Calculations on the surface reaction NH3(ads) → NH2(ads) + H(ads) on Rh(111) precovered with 1.9 ethylcyclopentadienyl groups per nm² (surface cell area 1.57 nm²) with harmonic transition-state theory on r2SCAN+rVV10//rev-vdW-DF2 (remark: the same calculation in rev-vdW-DF2 missed its lab check on clean surfaces' barriers; the slab's lower magnetic state isn't used) yield a log10 of the rate constant of the forward reaction in s⁻¹ at 200 °C of 3.0, a log10 of the rate constant of the forward reaction in s⁻¹ at 300 °C of 4.8, a log10 of the rate constant of the forward reaction in s⁻¹ at 400 °C of 6.0, a lg(k_rev/s⁻¹) at 300 °C, site-normalised, unit coverages of 3.6 and a log10 of the unblocked reaction probability per gas-surface encounter at 300 °C (no blocking by the layer) of -4.5.
Calculations on the bond-breaking step MoCl5* → MoCl4* + chlorine adatom on molybdenum (110) with a preadsorbed CO density of 5.3 nm⁻² (surface cell area 1.12 nm²) with harmonic transition-state theory on optB88-vdW//rev-vdW-DF2 (remark: the same calculation in rev-vdW-DF2 missed its lab check on clean surfaces' barriers; an adsorbed state may be short-lived; it may split as it lands; may be too fast, as any rise to the separated fragments isn't counted) yield a log10 of the rate constant of the forward reaction in s⁻¹ at 200 °C of 10.4, a log10 of the rate constant of the forward reaction in s⁻¹ at 300 °C of 10.8 and a log10 of the rate constant of the forward reaction in s⁻¹ at 400 °C of 11.0.
Calculations on the reaction Ir(MeCp)(chd)* → Ir(cyclo[C(CH2)CHCHCHCH])(chd)* + H* on Ir(211) precovered with 1.6 (MeCp) per nm² (1.82 nm² cell, chd: 1,3-cyclohexadiene) with harmonic transition-state theory on RPBE//rev-vdW-DF2 (remark: an adsorbate's ring lies on the surface, and has nearly left its metal; may be too fast, as any rise to the separated fragments isn't counted; the reactant is unbound in this method, so this means little) yield a log10 of the rate constant of the forward reaction in s⁻¹ at 200 °C of 13.0, a log10 of the rate constant of the forward reaction in s⁻¹ at 300 °C of 13.1 and a log10 of the rate constant of the forward reaction in s⁻¹ at 400 °C of 13.1.
With harmonic transition-state theory on optB88-vdW//rev-vdW-DF2, we obtain for the surface reaction Si2Cl6* → SiCl2SiCl3* + Cl* over PtSi(011), Si-terminated, axes b < a < c, with a preadsorbed Si density of 15.8 per nm² (surface cell area 1.58 nm²) (remark: the same calculation in rev-vdW-DF2 missed its lab check on clean surfaces' barriers; the search may have missed a lower arrangement of the layer; DFT didn't follow the whole path; may be too fast, as any rise to the separated fragments isn't counted) a log10 of the rate constant of the forward reaction in s⁻¹ at 200 °C of 6.9, a log10 of the rate constant of the forward reaction in s⁻¹ at 300 °C of 7.8, a log10 of the rate constant of the forward reaction in s⁻¹ at 400 °C of 8.5 and a log10 of the reactive sticking coefficient at 300 °C of -3.0.